Simulation summary

We ran r2SCAN ΔSCF on r2SCAN+rVV10 geometries on a C atom (in C4F6; bonded to 2 F and C) of reacted hexafluorobutadiene (inserted into a surface Si-O bond) on surface of dried amorphous SiO2, with exposed Si atoms under strain and 1.4 free OH per square nanometre (coverage 0.69 per nm²) (remark: not checked against measurements; one small patch, and a learned potential made the glass; the surface is metastable, as it has a lower form; other products may be lower) and found that its core-level C 1s binding-energy shift (relative to C bonded to 2 F and C in gaseous C4F6) is -0.64 eV, its initial-state part of the C 1s shift (relative to C bonded to 2 F and C in gaseous C4F6) is -0.06 eV and its final-state (screening) part of the C 1s shift (relative to C bonded to 2 F and C in gaseous C4F6) is -0.58 eV. We ran PBE0-D3(BJ) on gaseous AsEt3 and found that its dipole moment is 1.09 D, its HOMO energy is -6.38 eV, its calculated HOMO-LUMO gap is 6.25 eV, its zero-point energy is 517.4 kJ/mol, its standard entropy at 298 K is 426 J/(mol K) and its harmonic wavenumber of the strongest infrared band is 3044 cm-1. We ran r2SCAN+rVV10 on a free-standing (101) film of 5 cation layers cut from tetragonal (P42/nmc) ZrO2 (indexed on a 3.6 × 3.6 × 5.2 Å cell, with 1 HCl taken up on each face per 45 Å² cell) (remark: not checked against measurements) and found that its surface stress along the cell's 7.19 Å edge (positive if tensile) is 2.83 N/m, its surface stress perpendicular to the cell's 7.19 Å edge (positive if tensile) is 3.65 N/m and its magnitude of the shear surface stress along the cell's 7.19 Å edge is 0.51 N/m. We ran HSE06 on the hydrogen–aluminum complex (H_i–Al_Si) in Si2N2O in Cmc2_1 (charge +1, spin 1/2, about C1 symmetry, nucleus: Si with 1 O at 1.61 Å and 3 N at 1.70 to 1.77 Å, 1.77 Å from the atom with the most spin) (remark: the isotropic part lacks core polarization) and found that its principal ²⁹Si hyperfine value (smallest in size) is 25.4 MHz, its principal ²⁹Si hyperfine value (middle in size) is 26.0 MHz and its principal ²⁹Si hyperfine value (largest in size) is 26.8 MHz. We ran rev-vdW-DF2 on F in place of one W atom 5.1 Å below the Si-terminated tetragonal WSi2(112) surface (F relaxes off the site) (remark: this method missed its lab check on pure metals) and found that its substitution energy (F taken from gaseous HF minus ½ H2, W returned to solid W) is 3.56 eV. When the reaction Ti(NH3)(Cp)* → Ti(NH3)* + (Cp)* on N/Ti-terminated TiN(100) is calculated with rev-vdW-DF2 (remark: this method puts whole depositions too far uphill), the reaction energy (each species adsorbed separately) is 1.67 eV. We ran r2SCAN+rVV10 on the band of the bend of SiH bonded to three Si (24 modes per cell) on Si(110) slab with a single H atom adsorbed on every top-layer atom (1.3 nm² cell) and found that its harmonic wavenumber (intensity-weighted mean) is 629 cm-1 and its harmonic wavenumber with D in place of H is 461 cm-1. When the reaction SiCH2CHCH2* → CH2CHCH2* + Si* on Si-terminated CoSi2(111) is calculated with harmonic transition-state theory on optB88-vdW//rev-vdW-DF2 (remark: the same calculation in rev-vdW-DF2 missed its lab check on barriers), the log10 of the forward rate constant in s⁻¹ (200 °C) is 7.7, the log10 of the forward rate constant in s⁻¹ (300 °C) is 8.5, the log10 of the forward rate constant in s⁻¹ (400 °C) is 9.1 and the log10 of the backward rate constant in s⁻¹ (300 °C, per site at unit coverages) is 11.3. When acetic acid adsorbed on bare monoclinic HfO2(-111) (coverage 0.76 per nm², intact) is calculated with RPA@PBEsol//r2SCAN+rVV10 (remark: not checked against measurements; at best metastable, as a reacted form is lower in r2SCAN+rVV10), the adsorption energy (negative if bound) is -1.52 eV. When oxygen replacing sulfur (O_S) in tungstenite (WS2) in P6_3/mmc (in the growth that favours it most, with chemical potentials relative to the elements of -3.22 eV for O and -1.37 eV for S) is calculated with r2SCAN+rVV10 with HSE06 band edges (remark: not checked against measurements), the formation energy with Fermi level at valence band top (charge 0) is 0.48 eV and the formation energy with Fermi level in mid gap is 0.48 eV. We ran rev-vdW-DF2//r2SCAN+rVV10 on an inhibitor layer of pyrrole (bound by pyrrole → C4H4N* + ½ H2) on clean Cu(111) (1.48 nm² cell) (remark: r2SCAN+rVV10 missed its lab check on layers' densities and losses; the full layer is unfavourable at 200 °C and 100 Pa) and found that its saturation coverage (until sites run out or further molecules gain over 0.5 eV less than the first) is 4.0 molecules per nm². We ran ωB97M-V//PBE0-D3(BJ) on the gas-phase reaction MoI3 + NH3 → MoI2(NH2) + HI (remark: not checked against measurements; the barrier from the reactants' complex may be much higher) and found that its activation enthalpy at 298 K (one step, from separated reactants) is 64.3 kJ/mol, its Gibbs energy of activation at 298 K and 1 bar (one step, from separated reactants) is 103 kJ/mol, its Gibbs energy of activation at 500 K and 1 bar (one step, from separated reactants) is 131 kJ/mol and its Gibbs energy of activation at 700 K and 1 bar (one step, from separated reactants) is 158 kJ/mol. When the reaction CH3CCH2* → CH3CCH* + H* on Si-terminated C49-TiSi2(021) (axes a < c < b) is calculated with harmonic transition-state theory on r2SCAN+rVV10//rev-vdW-DF2 (remark: the same calculation in rev-vdW-DF2 missed its lab check on barriers), the log10 of the forward rate constant in s⁻¹ (200 °C) is 8.5, the log10 of the forward rate constant in s⁻¹ (300 °C) is 9.3, the log10 of the forward rate constant in s⁻¹ (400 °C) is 9.8 and the log10 of the backward rate constant in s⁻¹ (300 °C, per site at unit coverages) is 7.3. We ran HSE06 on lithium replacing gallium (Li_Ga) in wurtzite GaN (charge -1, spin 1/2, about C3v symmetry, nucleus: N with 3 Ga at 1.94 Å, with the most spin) and found that its net p spin on the atom (in its PAW sphere) is 0.518 electrons. We ran B2GP-PLYP-D3(BJ)//ωB97X-D3(BJ) on the reaction ZnI(g) → Zn(g) + I(g) (remark: not checked against measurements) and found that its bond dissociation energy at 0 K is 1.08 eV. When the gas-phase dissociation nHexNH2 → CH3CH2CH2CH2CH2CHNH2 + H (parent molecule: hexylamine) is calculated with r2SCAN-D4//ωB97X-D3(BJ) (remark: not checked against measurements), the bond dissociation energy at 0 K is 3.65 eV. When an N atom (bonded to N) of intact adsorbed N2 on clean Rh(111) (coverage 1.01 per nm²) is calculated with r2SCAN on r2SCAN+rVV10 geometries, the Bader charge of N (ground state) is 0.37 e, the Bader charge of N (with the core hole, counting its charge) is -0.64 e and the adsorbate's gain of Bader electrons with the core hole (which overstates the charge transfer) is 0.96. We ran RPBE//rev-vdW-DF2 on the reaction cod* → cyclo[CCH2CH2CHCHCH2CH2CH]* + H* on Ir(111) (cod: 1,5-cyclooctadiene) (remark: not checked against measurements) and found that its reaction energy (each species adsorbed separately) is -0.35 eV. We ran HSE06 on O_i point defect near the interface of a-SiO2 on a-InGaZnO4 (3.0 Å into the amorphous InGaZnO4 from interface 2, bonded to 1 In + 1 O at charge +1, bonded to 3 In at charge -2) (remark: one site in one model) and found that its net spin moment (charge state +1) is 1 μB, its length of the O atom's shortest bond, to O (charge state +1) is 1.297 Å, its intrinsic atomic orbital (IAO) charge of the O atom (charge state +1) is -0.25 e and its largest Hirshfeld spin of one atom, on O (charge state +1) is 0.53 μB. We ran transition-state theory on r2SCAN+rVV10 on the reaction Hf(NO3)4 → HfN4O12* (with its ring open) at a full inhibitor layer of acetic acid (bound by AcOH → C2H3O2* + ½ H2; 7.6 per nm²) on bare Ru(0001) (1.57 nm² cell, gas at 10 Pa) (remark: not checked against measurements; a product has no bond to the surface, and might desorb; an inhibitor lifts off the surface, over an unknown barrier; includes a rearrangement of the surface; the adsorbed precursor is ionized, so this holds only at about one per cell; the inhibitors move aside, over an unknown barrier; with estimated vibrations) and found that its log10 of the net rate per site in s⁻¹, ignoring competing reactions (150 °C) is 1.9, its log10 of the net rate per site in s⁻¹, ignoring competing reactions (250 °C) is 1.1 and its log10 of the net rate per site in s⁻¹, ignoring competing reactions (350 °C) is 0.7. We ran TASK on r2SCAN geometries on S-doped SnO2 (P42/mnm, 3.12% of O sites substituted, 1.7×10²¹ cm⁻³) (periodic array of neutral dopants, at the undoped r2SCAN lattice, site symmetry m, no spin-orbit coupling) (remark: not checked against measurements; another form is close in energy, and other methods may prefer it) and found that its shift of the conduction band edge on doping (aligned at the host's cores) is 0.146 eV, its spectral weight kept by the conduction band edge is 96 % and its share of the conduction band edge on S is 2.3 %. When aqueous Si-N acid hydrolysis of Si(OH)3-NH2 (SiN cluster model) with H3O⁺ (6 further explicit waters, etchant at 1 mol/L, associative path) is calculated with ωB97M-V/SMD//B3LYP-D4 (remark: this method missed its lab check), the Gibbs energy of the reactant complex relative to the separated reactants (25 °C) is -15.0 kJ/mol, the Gibbs energy of the first transition state relative to the separated reactants (Si-O forms, 25 °C) is 2.4 kJ/mol, the Gibbs energy of the first intermediate relative to the separated reactants (adduct, 25 °C) is -18.2 kJ/mol, the Gibbs energy of the second intermediate relative to the separated reactants (adduct, 25 °C) is -9.7 kJ/mol, the Gibbs energy of the third transition state relative to the separated reactants (Si-N breaks, 25 °C) is 6.5 kJ/mol and the Gibbs energy of the product complex relative to the separated reactants (25 °C) is -80.3 kJ/mol. We ran HSE06 on r2SCAN geometries on InGaZnO4:Sc (R3m, 25% substitution on the Ga site, [Sc] = 3.1×10²¹ cm⁻³) (crystal with Ga and Zn in separate layers, periodic array of neutral dopants, at the undoped r2SCAN lattice, no spin-orbit coupling) (remark: this method missed its lab check) and found that its calculated change in the band gap on doping (between the host-like band edges) is 0.244 eV. We ran r2SCAN+rVV10 on initially clean Al(110) after adsorption of 6.7 H atoms per nm² (0.90 nm² cell) (remark: a rebuilt layer, which a real surface needn't reach) and found that its mean Bader charge before the modification (lifted surface Al bonded to 5 H of the added atoms) is -0.07 e, its mean Bader charge after the modification (lifted surface Al bonded to 5 H of the added atoms) is 2.25 e, its mean length of the intact back bonds to Al before the modification (lifted surface Al bonded to 5 H of the added atoms) is 2.822 Å and its mean length of the intact back bonds to Al after the modification (lifted surface Al bonded to 5 H of the added atoms) is 2.985 Å. When a Ga atom (bonded to 4 O; 3.45 Å from the defect) at interstitial H (charge -1; as a hydroxyl; nearest metals Zn at 2.5 Å, Zn at 2.6 Å, Ga at 2.9 Å, In at 3.4 Å and Ga at 3.5 Å) in In-Ga-Zn oxide (amorphous, 1:1:2 metal atomic ratio) is calculated with HSE06 on r2SCAN geometries (remark: such values missed their lab check; a learned potential made the glass; metals trap two of the electrons, and in HSE06 such forms are almost never as stable as charge +1), the quadrupole coupling C_Q of ⁷¹Ga is 9.8 MHz. We ran PBEsol + Boltzmann transport with a constant mean free path on Ru2B3 in P6_3/mmc (r2SCAN structure) (remark: the same calculation in r2SCAN missed its lab check) and found that its apparent carrier density from the size of the mean Hall coefficient at 295 K is 2.81 ×10²² cm⁻³ and its Hall mobility at 295 K per nm of mean free path is 1.50 cm²/(V s). We ran transition-state theory with Eckart tunneling on PW6B95-D3(BJ)//ωB97X-D3(BJ) on the gas-phase protolysis SiH3CH3 + HCl → SiH3Cl + CH4 (remark: the same calculation in ωB97M-V missed its lab check on rates) and found that its log10 of the rate constant in cm³ molecule⁻¹ s⁻¹ (100 °C, high-pressure limit) is -35.8, its log10 of the rate constant in cm³ molecule⁻¹ s⁻¹ (200 °C, high-pressure limit) is -30.9, its log10 of the rate constant in cm³ molecule⁻¹ s⁻¹ (300 °C, high-pressure limit) is -27.7 and its log10 of the rate constant in cm³ molecule⁻¹ s⁻¹ (400 °C, high-pressure limit) is -25.4. When the gas-phase dissociation TaMeCl3⁻ → TaCl3 + CH3⁻ is calculated with ωB97M-V//ωB97X-D3(BJ) (remark: not checked against measurements; a ground state's spin is unsure; spin-contaminated), the dissociation energy at 0 K is 4.21 eV. When the gas-phase dissociation PhNMe2 → C7H8N (SMILES C[N]c1ccccc1) + CH3 (parent molecule: N,N-dimethylaniline) is calculated with B2GP-PLYP-D3(BJ)//ωB97X-D3(BJ) (remark: not checked against measurements; spin-contaminated), the bond dissociation energy at 0 K is 3.06 eV. When an O atom (bonded to 2 In and 1 Ga; 2.99 Å from the defect) at an O vacancy holding one H (charge +1; as H on metal; the missing O was bonded to 2 In and 1 Ga; nearest metals In at 1.8 Å, In at 2.0 Å, Ga at 2.8 Å, In at 3.6 Å and Ga at 3.7 Å) in amorphous In-Ga oxide (In:Ga = 1:1) is calculated with LAK on r2SCAN geometries (remark: such values missed their lab check; a learned potential made the glass; includes a lasting rearrangement of the glass), the quadrupole coupling C_Q of ¹⁷O is 4.13 MHz. We ran r2SCAN+rVV10 on SiF4 on the rutile SnO2(110) facet, hydroxylated with 4.7 terminal and 4.7 bridging OH per nm² (coverage 0.78 per nm², intact) (remark: not checked against measurements; depends on the slab's thickness) and found that its adsorption energy (negative if bound) is -0.49 eV. When the nitrogen–nitrogen complex (N_O–N_O) in c-In2O3 (in its lowest form at each charge) is calculated with HSE06 (remark: the supercell may bias an open shell's anisotropy; not checked against measurements), the slope of the formation energy with tensile biaxial strain in the (001) plane (charge +2, Fermi level at the valence band top, minimum over orientations) is -143 meV/%, the slope of the formation energy with tensile biaxial strain in the (001) plane (charge +2, Fermi level at the valence band top, maximum over orientations) is 21 meV/%, the slope of the formation energy with tensile strain under uniaxial stress along [110] (charge +2, Fermi level at the valence band top, minimum over orientations) is -48 meV/% and the slope of the formation energy with tensile strain under uniaxial stress along [110] (charge +2, Fermi level at the valence band top, maximum over orientations) is 38 meV/%.